DFT results

Cs2AgNbTe4 [#70] by HSE06 => calculated energy gap 1.90 eV
Ba23CuW7ReO48 [#216] by r2SCANh => calculated energy gap 1.31 eV
(NH4)4KMgZn6In2F21 [#5] by DD-r2SCANH with spin-orbit coupling => calculated energy gap 6.60 eV
Sr5CdIr4O18 [#5] by HSE06 => calculated energy gap 2.22 eV
LiSr2Nd6Al3O16 [#123] by GW (G0W0@r2SCAN) (remark: 4f levels left out) => calculated energy gap 4.66 eV
Ca2Al2Ge2Te [#156] by r2SCANh => calculated energy gap 0.53 eV
Sr7MgPt8F48 [#148] by r2SCAN0 => calculated energy gap 6.04 eV
Sr2ZnAsN [#123] by HSE06 => calculated energy gap 0.00 eV
K3AuO2 [Ibam] by HSE06 => calculated energy gap 3.53 eV
CsSc17Hf8Se28S14 [#12] by r2SCAN+rVV10 => calculated energy gap 0.94 eV
PrTiO3 [#62] by r2SCAN (remark: 4f levels left out) => calculated energy gap 0.07 eV
K2Sn2O3 [#155] by HSE06 => calculated energy gap 1.67 eV
CsTh2P3 [#164] by HSE06 with spin-orbit coupling => calculated energy gap 1.30 eV
NiGe2O6 [#136] by HSEsol => calculated energy gap 1.75 eV
Zn3Te2Se [#9] by DD-r2SCANH with spin-orbit coupling => calculated energy gap 2.30 eV
red lead (Pb3O4) by HSE06 => calculated energy gap 2.08 eV; vs experimental value: band gap = 2.14 eV (red lead)
Ti2GeO6 [#60] by HSE06 => calculated energy gap 4.03 eV
HfSiTe4 [Cmc21] by HSE06 => calculated energy gap 0.71 eV
Mg5Zn3O8 [#139] by HSE06 => calculated energy gap 3.93 eV
InAl3Sb4 [Pmn21] by an optimally tuned hybrid with spin-orbit coupling => calculated energy gap 1.25 eV
CsRbWMo2Tc3Sb3Se3 [P21/m] by HSE06 => calculated energy gap 0.00 eV
HgZnSeS [#160] by HSE06 => calculated energy gap 0.74 eV
Ca2Lu3GaSi2O12 [#142] by HSE06 => calculated energy gap 5.46 eV
Ga2Ge2AsTe [R3m] by HSE06 => calculated energy gap 0.71 eV